Calculated properties

Within LAK on r2SCAN geometries, an O atom (bonded to 3 In; 3.87 Å from the defect) at interstitial H (charge -1; as H on metal; nearest metals Ga at 1.6 Å, Zn at 1.8 Å, Zn at 2.5 Å, Ga at 2.6 Å and Zn at 2.7 Å) in amorphous InGaZnO4 (cooled at 3 K/ps) (remark: such values missed their lab check; a learned potential made the glass; usually not the lowest form at this charge) is found to have a quadrupole coupling C_Q of ¹⁷O of 3.40 MHz.